Calculated properties

HSE06 (relaxed in HSE06) run on one N atom replacing one O atom in amorphous In-Zn oxide (In:Zn atomic ratio 1:5), n-type limit (EF at the CBM), ½N₂ and ½O₂ reservoirs, O site with pre-defect bonds to Zn of 1.94, 1.94, 2.03 and 2.14 Å (remark: a learned potential made the glass; not checked against measurements, and a related check on crystals missed; one site in one model) finished: defect formation energy, q = +1 = 5.73 eV, defect formation energy, q = -1 = 4.41 eV
HISS run on nitrogen substituting for oxygen in amorphous InGaZnO₄, n-type limit (EF at the CBM), chemical potentials set by ½N₂ and ½O₂, original first shell of the O site: Zn at 1.91 Å, In at 2.16, 2.16 and 2.29 Å (remark: a learned potential made the glass; not checked against measurements, and a related check on crystals missed; one site in one model) finished: defect formation energy, q = +1 = 6.86 eV, defect formation energy, q = -1 = 3.76 eV
r²SCAN+rVV10//rev-vdW-DF2 run on HCO* on W(110) (remark: the same calculation in rev-vdW-DF2 missed its lab check) finished: ΔEf (vs. CH₄(g), H₂O(g), H₂(g)) = -0.03 eV
rev-vdW-DF2 run on c-C(O)CCHCHCHCCH₂CH₂/Rh(211) (remark: this method missed its lab check) finished: ΔEf (vs. H₂O(g), CH₄(g), H₂(g)) = 7.13 eV
RPBE//rev-vdW-DF2 run on SiH3 adsorbed on Si-terminated C54-TiSi2(111) precovered with 15.4 Si per nm², 1.36 nm² cell (remark: the same calculation in rev-vdW-DF2 missed its lab check on clean surfaces; the surface itself rearranges; the layer rearranges into a lower form than its reference; the layer is metastable) finished: reaction energy of formation from gaseous SiH₄ and gaseous H₂ = -0.46 eV, ΔΔE_ads vs. clean surface (positive = weaker binding) = -0.48 eV
rev-vdW-DF2 run on atomic C adsorbed on Mo(110) precovered with 7.1 CO per nm², 1.12 nm² cell (remark: this method missed its lab check on clean surfaces; the layer rearranges into a higher form than its reference, and a lower one may exist) finished: reaction energy of formation from gaseous CH₄ and gaseous H₂ = 1.09 eV, ΔΔE_ads vs. clean surface (positive = weaker binding) = 0.22 eV
RPBE//rev-vdW-DF2 run on SiBrCl₂ adsorbate on a Sc/Si-terminated ScSi(010) slab (bulk axes c < a < b) (remark: the same calculation in rev-vdW-DF2 missed its lab check; the program warned about an electronic state; some starts fell apart, so it may be short-lived) finished: formation energy w.r.t. HCl(g) + SiH₄(g) + HBr(g) + H₂(g) = -3.68 eV
rev-vdW-DF2 run on CH₂* on Cu(111) (remark: this method missed its lab check) finished: reaction energy of formation from gaseous CH₄ and gaseous H₂ = 1.81 eV
HSE06 run on interstitial N₂ molecule in a-InGaO with In:Ga = 2:1, at a site beside a void where it rests at charge 0 as an N2 molecule, with N bonded to Ga at 2.32 Å, and N bonded to In at 2.41 Å, Fermi level at the conduction band minimum, against N2 gas (remark: a learned potential made the glass; not checked against measurements; without dispersion; one site in one model) finished: defect formation energy, q = 0 = 2.40 eV
r²SCAN+rVV10//rev-vdW-DF2 run on Co(PF₃)₃ on the mixed cobalt/silicon-terminated CoSi (100) surface (remark: the same calculation in rev-vdW-DF2 missed its lab check; some starts fell apart, so it may be short-lived; the slab's lower magnetic state isn't used) finished: energy of formation from Co(s), HF(g), PH₃(g) and H₂(g) = -8.31 eV
rev-vdW-DF2 run on CH₂C(C)CH₂* on Ru(10-11) (remark: this method missed its lab check) finished: reaction energy of formation from gaseous CH₄ and gaseous H₂ = 2.68 eV
HISS run on an O vacancy near the interface of monoclinic HfO2(001) on amorphous SiO2, 3.5 Å into the monoclinic HfO2 from interface 2, at a site bonded to 3 Hf, Fermi level at the VBM of monoclinic HfO2, against O2 molecules (remark: one site in one model; the defect moves or rebonds away from this site; not checked against measurements) finished: formation energy (q = +2) = -2.53 eV
HISS run on interstitial O in amorphous In-Ga-Zn oxide (In:Ga:Zn = 3:2:1), at a site where it rests at charge 0 as a peroxide ion, with O bonded to In at 2.13 Å, In at 2.27 Å, and O bonded to In at 2.23 Å, In at 2.25 Å, In at 2.34 Å, Fermi level at the conduction band minimum, against ½O2 (remark: a learned potential made the glass; not checked against measurements, and a related check on crystals missed; a single hole may be bound too weakly; one site in one model) finished: defect formation energy, q = -1 = 0.07 eV
rev-vdW-DF2 run on Ni(CH₃N(CH₃)CH₂CHN(CH₃)CH₃)Cl₂ on Ni(111) (remark: this method missed its lab check; some starts fell apart, so it may be short-lived) finished: formation energy relative to Ni(s), CH₄(g), NH₃(g), HCl(g) and H₂(g) = 2.95 eV
HISS run on interstitial oxygen in amorphous indium gallium zinc oxide (In:Ga:Zn = 3:1:1), peroxide site, distances for charge 0: r(In–O_a) = 2.11, 2.11 Å, r(Zn–O_b) = 2.06 Å, r(In–O_b) = 2.15 Å, EC − EF = 0, ref. ½O₂ (remark: a learned potential made the glass; not checked against measurements, and a related check on crystals missed; a single hole may be bound too weakly; one site in one model; a lower form of another sort isn't counted) finished: defect formation energy, q = -1 = 0.43 eV
optB88-vdW//rev-vdW-DF2 run on SiClF₂ on the Si-terminated (111) surface of NiSi₂ (remark: the same calculation in rev-vdW-DF2 missed its lab check) finished: formation energy w.r.t. HF(g) + SiH₄(g) + HCl(g) + H₂(g) = -4.21 eV
r²SCAN run on interstitial F in amorphous In-Zn-O with an In/Zn atomic ratio of 1/1, site of a twofold-coordinated fluoride anion at charge -1, F–In and F–Zn distances of 2.02 and 2.05 Å respectively, Fermi energy at the conduction band edge, with respect to ½F₂ (remark: a learned potential made the glass; not checked against measurements; one site in one model) finished: defect formation energy, q = -1 = -2.31 eV
DD-PBE0 run on interstitial Cl in amorphous In-Zn oxide (In:Zn = 1:2), at a site where it rests at charge -1 as a chloride ion, with Cl bonded to Zn at 2.26 Å, Zn at 2.58 Å, Fermi level at the conduction band minimum, against ½Cl2 (remark: a learned potential made the glass; not checked against measurements; one site in one model; includes a lasting rearrangement of the glass) finished: defect formation energy, q = -1 = -1.00 eV
HSE06+D3(BJ) run on interstitially incorporated H close to where an amorphous HfO₂ film meets a single layer of MoS₂, 4.3 Å into the amorphous HfO2 from interface 1, bonded to 1 Hf + 1 O at charge +1, bonded to 2 Hf at charge -1, Fermi level at the VBM of monolayer MoS2, against H2 molecules (remark: one site in one model; not checked against measurements) finished: formation energy (q = +1) = -2.25 eV, formation energy (q = 0) = 2.56 eV
rev-vdW-DF2 run on CNH₂* on the N-terminated ε-TaN(10-11) surface (remark: this method missed its lab check) finished: ΔEf (vs. CH₄(g), NH₃(g), H₂(g)) = 0.44 eV
rev-vdW-DF2 run on AlH₂(N(CH₃)₃) surface species on Al/Rh-terminated RhAl(110) (remark: this method missed its lab check) finished: energy of formation from Al(s), CH₄(g), NH₃(g) and H₂(g) = -0.10 eV
DD-PBE0 run on peroxide O-O bond arising from self-trapping of holes (net charge +2) in amorphous In-Ga-Zn-O with [In]:[Ga]:[Zn] = 3:1:2, on atoms within a few Å of an O site at the top of the valence band, originally bonded to Zn at 1.93 Å, Zn at 1.95 Å, Zn at 2.12 Å, In at 2.22 Å, Fermi level at the conduction band minimum, against the perfect film (remark: a learned potential made the glass; not checked against measurements, and a related check on crystals missed; one site in one model) finished: defect formation energy, q = +2 = 3.40 eV
r²SCAN run on F_O in amorphous In-Ga-Zn-O (In:Ga:Zn = 1:3:2), relative to half a molecule each of F₂ and O₂, electron chemical potential at the CBM, O site with original nearest neighbours Ga at 1.86, 1.89 Å and In at 2.19 Å (remark: a learned potential made the glass; not checked against measurements; one site in one model) finished: defect formation energy, q = +1 = -0.53 eV
rev-vdW-DF2 run on SiCl₂SiCl₃ on the mixed nickel/silicon-terminated NiSi (111) surface (remark: this method missed its lab check) finished: ΔEf (vs. HCl(g), SiH₄(g), H₂(g)) = -5.33 eV
rev-vdW-DF2 run on OH on Si-terminated tetragonal MoSi₂(112) with 12.1 preadsorbed O atoms per nm², supercell area of 1.24 nm² (remark: this method missed its lab check on clean surfaces; the surface itself rearranges; the layer rearranges into a higher form than its reference, and a lower one may exist; the layer has a lower arrangement that the search missed; may include a further rebuilding of the surface) finished: reaction energy of formation from gaseous H₂O and gaseous H₂ = -1.75 eV, ΔΔE_ads vs. clean surface (positive = weaker binding) = -0.41 eV
r²SCAN run on Cl_O in amorphous In-Ga-Zn-O (In:Ga:Zn = 2:1:1), n-type limit (EF at the CBM), chemical potentials set by ½Cl₂ and ½O₂, original first shell of the O site: Zn at 1.94 Å, In at 2.12, 2.14 and 2.19 Å (remark: a learned potential made the glass; not checked against measurements; one site in one model; in a larger cell the conduction band may take its electrons; includes a lasting rearrangement of the glass) finished: defect formation energy, q = -1 = 3.03 eV
RPBE//rev-vdW-DF2 run on CH₃N(C)CH* on Co(0001) (remark: the same calculation in rev-vdW-DF2 missed its lab check) finished: ΔEf (vs. CH₄(g), NH₃(g), H₂(g)) = 5.58 eV
PBEsol run on Al in Fm-3m, Al vacancy, in a larger cell of 256 sites (remark: the same calculation in r2SCAN missed its lab check on diffusion in compounds, but not in pure metals) finished: energy of formation = 0.73 eV
HSE06 run on one absorbed water molecule (undissociated or split into a hydroxyl pair) in an amorphous oxide with cation ratio In:Ga:Zn = 2:1:3, at a site beside a void where it rests at charge 0 as two hydroxyls, with O bonded to Ga at 2.02 Å, In at 2.12 Å, and O bonded to Ga at 1.89 Å, Zn at 2.06 Å, In at 2.43 Å, Fermi level at the conduction band minimum, against water vapour (remark: a learned potential made the glass; not checked against measurements, and a related check on crystals missed; without dispersion; one site in one model) finished: defect formation energy, q = 0 = -0.86 eV
DD-PBE0 run on F_O in amorphous In-Ga-Zn-O (In:Ga:Zn = 1:2:1), relative to half a molecule each of F₂ and O₂, electron chemical potential at the CBM, O site with original nearest neighbours Ga at 1.82, 1.90 Å and In at 2.20 Å (remark: a learned potential made the glass; not checked against measurements; one site in one model) finished: defect formation energy, q = +1 = -0.27 eV
HSE06 run on N_O in amorphous In-Ga-Zn-O (In:Ga:Zn = 2:3:1), O site, original bond lengths Ga–O 1.91 Å, Zn–O 1.95 and 1.98 Å, In–O 2.20 Å, EF at the CBM, referenced to ½N₂ and ½O₂ (remark: a learned potential made the glass; not checked against measurements, and a related check on crystals missed; one site in one model; includes a lasting rearrangement of the glass) finished: defect formation energy, q = +1 = 5.50 eV
HSE06 run on one H substituting for O in amorphous In-Ga-Zn oxide (In:Ga:Zn = 4:2:3), mean over 3 sites with 1 In + 1 Ga + 1 Zn around the site, Fermi level at the conduction band minimum, against ½O2 and ½H2 (remark: a learned potential made the glass; not checked against measurements) finished: defect formation energy, q = +1 = 3.17 eV